Crystal	Symmetry	Theory	Result
Ga3AlP4	I-42m	hybrid DFT (HSE06)	calculated minimum vertical gap between the valence and conduction bands 2.31 eV; crystallographic density D_x 3.66 g cm⁻³; E_hull (compound itself excluded from the hull) 4 meV atom⁻¹
Cu2Al2Te3S	C2	hybrid DFT (HSE06)	calculated minimum vertical gap between the valence and conduction bands 2.05 eV; calculated E_g (with SOC) 1.93 eV